Crystal & Case & Method & Remark & Result \\
\hline
ligand redistribution Ga(C$_2$H$_5$)(CH$_3$)$_2$(g) + Zn(C$_2$H$_5$)$_2$(g) → Ga(C$_2$H$_5$)$_2$(CH$_3$)(g) + Zn(C$_2$H$_5$)(CH$_3$)(g) & - & PW6B95-D3(BJ) on a saddle from the learned potential OrbMol-v2 & not checked against measurements; DFT didn't confirm this saddle & electronic energy change from the separated reactants to the transition structure on the singlet potential energy surface -33.6 kJ mol⁻¹ \\
gas-phase reaction of Mo(CO)5 with GeH4 giving the oxidative-addition product MoH(GeH3)(CO)5 & - & PW6B95-D3(BJ) on a saddle from the learned potential OrbMol-v2 & not checked against measurements; DFT didn't confirm this saddle & relative electronic energy of the singlet TS for step 2 of 2 (separated reactants taken as zero) 197.8 kJ mol⁻¹ \\
Pt(CH$_3$)F(CO)$_2$ + HF → PtF$_2$(CO)$_2$ + CH$_4$ (gas-phase protonolysis) & - & PBE0-D3(BJ) on a saddle from the learned potential OrbMol-v2 & not checked against measurements; DFT didn't confirm this saddle & electronic energy change from the separated reactants to the transition structure on the singlet potential energy surface 173.2 kJ mol⁻¹ \\
the gas-phase insertion TiI4 + SiHCl → Ti(SiHClI)I3 & - & r2SCAN-D4 on a saddle from the learned potential OrbMol-v2 & not checked against measurements; DFT didn't confirm this saddle & relative electronic energy of the singlet TS for step 2 of 2 (separated reactants taken as zero) -139.4 kJ mol⁻¹ \\
RuH$_2$(PF$_3$)$_3$ + NH$_3$ → RuH$_3$(NH$_2$)(PF$_3$)$_3$ (gas phase, oxidative addition) & - & PBE0-D3(BJ) on a saddle from the learned potential OrbMol-v2 & not checked against measurements; DFT didn't confirm this saddle & triplet transition-state electronic energy versus separated reactants 291.2 kJ mol⁻¹ \\
the gas-phase oxygen transfer Cu(acac) + N2O → CuO(acac) + N2 & acac: acetylacetonate & PW6B95-D3(BJ) on a saddle from the learned potential OrbMol-v2 & not checked against measurements; DFT didn't confirm this saddle; a far lower saddle may exist & electronic energy change from the separated reactants to the transition structure on the singlet potential energy surface 122.0 kJ mol⁻¹ \\
gas-phase ligand exchange Mo(CH2CHCH2)Cp(CO)2 + Al(CH3)3 → Mo(CH3)Cp(CO)2 + Al(CH2CHCH2)(CH3)2 & - & r2SCAN-D4 on a saddle from the learned potential OrbMol-v2 & not checked against measurements; DFT didn't confirm this saddle & relative electronic energy of the singlet TS for step 1 of 2 (separated reactants taken as zero) 119.3 kJ mol⁻¹ \\